{"formula": "α-cristobalite SiO2(101) with 4.9 OCH3 per nm²", "case": "surface O atom (bonded to C and Si; 1.3 Å below the surface's top heavy atom; one of 4 alike)", "xc": "r²SCAN ΔSCF on r²SCAN+rVV10 geometries", "remark": "its lab check passed, but had no case like this", "O 1s CEBE (vs. vacuum, calibrated to one measured line) [eV]": 537.11, "O 1s core-level shift with respect to the substrate line [eV]": 0.26, "initial-state contribution to the O 1s core-level shift relative to the substrate peak [eV]": 0.04, "final-state contribution to the O 1s core-level shift relative to the substrate peak [eV]": 0.22}